{"formula": "clean TiN (100) facet", "case": "tricarbonyl(trimethylenemethane)ruthenium adsorbed on a full inhibitor layer of butylsilane (bound by SiH3(nBu) → SiC4H11* + ½ H2; 5.6 per nm²), less one molecule per cell,, in-plane cell area 1.78 nm²", "xc": "transition-state theory on r2SCAN+rVV10", "remark": "not checked against measurements; with estimated vibrations", "log10 of the rate constant for non-dissociative desorption in s⁻¹ at 150 °C": 12.6}
{"formula": "SiO2(101) (α-cristobalite, OCH3 coverage 4.9 nm⁻²)", "case": "MoOCl4 adsorbed, in-plane cell area 1.63 nm²", "xc": "transition-state theory on rev-vdW-DF2//r2SCAN+rVV10", "remark": "not checked against measurements", "log10 of the rate constant for non-dissociative desorption in s⁻¹ at 150 °C": 12.6}
{"formula": "bare ruthenium(0001)", "case": "bis(cyclopentadienyl)dimethylhafnium adsorbed on a full inhibitor layer of 3-hexyne (bound by hexyne → C6H9* + ½ H2; 3.2 per nm²), in-plane cell area 1.57 nm²", "xc": "transition-state theory on rev-vdW-DF2//r2SCAN+rVV10", "remark": "not checked against measurements; with estimated vibrations", "log10 of the rate constant for non-dissociative desorption in s⁻¹ at 150 °C": 12.2}